DFT results

r2SCAN+rVV10 with HSE06 band edges gives P21/m TiS3(001) on Pbcn MgNb2O6(010) a valence offset (film less substrate) of 2.07 eV and a conduction offset (film less substrate) of -2.02 eV. r2SCAN+rVV10 with HSE06 band edges gives titanium dioxide (101) [P4$_2$/mnm] on a calcium orthogermanate (100) [Pnma] substrate a valence offset (film less substrate) of 0.897 eV and a conduction offset (film less substrate) of -1.18 eV.